DFT results

Crystal & Space group & Functional & Remark & Alloy formation enthalpy from the Imm2 parent compounds Zn$_5$Se$_2$Te$_3$ and Hg$_5$Se$_2$Te$_3$ [meV atom⁻¹] \\
\hline
Zn$_2$Hg$_3$Se$_2$Te$_3$ & Cm & optB88-vdW & doubtful: it includes the strain energy of another functional's geometry & -3.120 \\